PBEsol run on tiemannite (HgSe), -1% (111) biaxial strain finished: strain-induced change in total energy = 1.545 meV per atom, mean in-plane stress σ∥ (positive = tensile) = -0.837 GPa
HSE06 run on Ag₂BaMgO₈V₂ (P3̄, no. 147) finished: calculated electronic band gap = 4.4 eV
r2SCAN+rVV10+SOC run on CoGe (Pnma, no. 62), -1% (010) biaxial strain finished: mean density of states in a window of roughly ±0.2 eV centred on EF = 0.768 states/eV per atom, strain-induced change in total energy = 1.570 meV per atom, mean in-plane stress σ∥ (positive = tensile) = -1.875 GPa
r2SCAN run on HfPt2In (P4/mmm) (remark: without LO-TO splitting) finished: highest optical phonon frequency at Γ = 163 cm-1